the reaction SiH3N(CH3)2* → SiH2N(CH3)2* + H* on Si-terminated PtSi(011) (axes b < a < c) precovered with 5.1 F per nm², 1.58 nm² cell by harmonic transition-state theory on RPBE//rev-vdW-DF2 (remark: the surface itself rearranges; the layer rearranges into a higher form than its reference, and a lower one may exist; any barrier to entering the layer is left out; DFT didn't follow the whole path; may be too fast, as any rise to the separated fragments isn't counted) -> log10 of the reaction probability per collision from the gas (300 °C, if the layer doesn't block it) -16.0
monoclinic hafnium dioxide, Si_Hf–Nb_Hf pair, total magnetization (μB): 0 for q = +1, 1 for q = 0 by r2SCAN (remark: from an extrapolated curve; such barriers missed their lab check, and real ones can be far lower) -> classical capture barrier from the configuration-coordinate curves (electron capture at charge +1) 0.05 eV
Cl/Si0.5Ge0.5(100)-(2×1) at a coverage of 1 Cl per dimer atom, one impact of a neutral 35 eV Ar atom, normally incident, offset 0.1 Å from the centre of the widest interatomic gap at the top, straight-line path 1.85 Å from one Ge 1.2 Å below the top and 0.23 Å from a second Ge 2.5 Å below the top, Ts = 0 K, at maximum projectile force by PBEsol on r2SCAN geometries (remark: not checked against measurements; one trajectory, not a mean) -> potential energy (relative to the slab at rest and the projectile far away) 23.04 eV
non-crystalline Nb2O5, reaction Nb-O + H2 → Nb-H + H-O of one molecule with one Nb-O bond, one bond selected for low ETS, r = 3.99 Å, CN(attacked Nb) = 6 O, CN(leaving O) = 2 Nb, θ(Nb–O–Nb) = 55° and 167° relative to the bond by PBE0-D3(BJ) on r2SCAN+rVV10 geometries (remark: the same calculation in r2SCAN+rVV10 missed its lab check on reaction energies; a learned potential made the glass; other bonds change too; the search is unsure in glasses with a metal; reducing the cations instead may be far more favourable; the attacked bond doesn't fully break; counted from a lower form of the glass) -> reaction energy (from the free gas and the empty glass, negative if favourable) 0.19 eV
Pca2₁ Hf0.5Zr0.5O2 with an uncompensated oxygen-vacancy concentration of 1.56% of the O sublattice, uniform switching with polar-spacer interchange, (001) film, ε_biax = 0%, one quasirandom Hf16Zr16O63 cell by r2SCAN+rVV10 (remark: not checked against measurements) -> switching barrier 63.4 meV per formula unit, energy of the reversed state relative to the start, with the dopants left in place 8.3 meV per formula unit, spontaneous polarization (half the charge switched along c) 54.3 μC/cm²
amorphous gallium zinc oxide with an atomic Ga:Zn ratio of 1:1, O atom (neighbours Ga at 1.88 Å (which has 5 O), Ga at 1.89 Å (4 O), Zn at 1.95 Å (5 O), Zn at 2.47 Å (5 O)), defect-free quenched configuration #7, spectral broadening 1 eV, measured ZnO peak used as the energy calibration standard by r2SCAN with a full core hole (remark: such values missed their lab check; a learned potential made the glass) -> onset of the O K-edge absorption (where the cross-section reaches 0.25 Mb) 532.26 eV, centroid of the O K-edge absorption (over 528 to 548 eV) 539.07 eV, peak energy of the O K-edge absorption (1st of 3 peaks) 533.9 eV, peak energy of the O K-edge absorption (2nd of 3 peaks) 537.3 eV, peak energy of the O K-edge absorption (3rd of 3 peaks) 540.6 eV
cubic boron arsenide, H_i–Si_As pair, lowest-energy configuration for each charge state by DD-r2SCAN (remark: the pair may not be bound; not checked against measurements) -> lowest principal value of the elastic dipole (positive if it expands the crystal) (charge -2, Fermi level at the valence band top) 1.9 eV, middle principal value of the elastic dipole (positive if it expands the crystal) (charge -2, Fermi level at the valence band top) 2.2 eV, highest principal value of the elastic dipole (positive if it expands the crystal) (charge -2, Fermi level at the valence band top) 9.3 eV
amorphous SiO2 with a surface OH density of 4.1 nm⁻², band of the bend of OH bonded to Si (mixed with the Si-O stretch of OH bonded to Si; the 3rd highest in wavenumber of 3 such; one mode per cell) at the reacting site after the step O-H* + SiMe3(NC4H8) → O-SiMe2(NC4H8)* + CH4, simulation cell of 1.5 nm² by rev-vdW-DF2 (remark: not checked against measurements; one small patch, and a learned potential made the glass; the product may have lower forms) -> infrared intensity (per cell, field normal to the surface) 8.3 km/mol
MgSe2Zn [P-4m2], Pd_i center, alloy with ordered site occupancies, growth conditions best suited to forming the defect, μ_Pd − μ_Pd(elemental) = -0.18 eV by r2SCAN+rVV10 with HSE06 band edges (remark: a lower state may be missing; the defect may not keep this charge in a larger cell; an unsure finite-size correction; not checked against measurements) -> formation energy with Fermi level at valence band top (charge +3) 0.83 eV
otherwise H-covered Si(110), band of the wag of BH2 bonded to Si (one mode per cell) at the reacting site after the step BH3(g) → BH2* + H* (at two bonded surface atoms (bare Si and bare Si)), 1.3 nm² cell by r2SCAN+rVV10 (remark: not checked against measurements; the product may have lower forms) -> infrared intensity (per cell, field normal to the surface) 1.7 km/mol
bare iridium (111) substrate, band of the antisymmetric Pt-C stretch of CH3 bonded to Pt (one mode per cell) at the reacting site after the step Pt(MeCp)Me3 → Pt(MeCp)Me2* + Me*, simulation cell of 1.0 nm² by PBEsol (remark: such values missed their lab check in r2SCAN+rVV10; other bonds also changed, which the equation doesn't show; the product may have lower forms) -> harmonic wavenumber 506 cm-1
reaction AlH3(N(CH3)3)* → AlH2(N(CH3)3)* + H* on Al/Co-terminated CoAl(110) precovered with 6.6 Cl per nm², A = 0.91 nm² by harmonic transition-state theory on optB88-vdW//rev-vdW-DF2 (remark: the same calculation in rev-vdW-DF2 missed its lab check on clean surfaces' barriers; the layer rearranges into a higher form than its reference, and a lower one may exist; may be too fast, as any rise to the separated fragments isn't counted) -> log10 of the forward rate constant in s⁻¹ (200 °C) 11.6, log10 of the forward rate constant in s⁻¹ (300 °C) 11.9, log10 of the forward rate constant in s⁻¹ (400 °C) 12.1, log10 of the reaction probability per collision from the gas (300 °C, if the layer doesn't block it) 0.0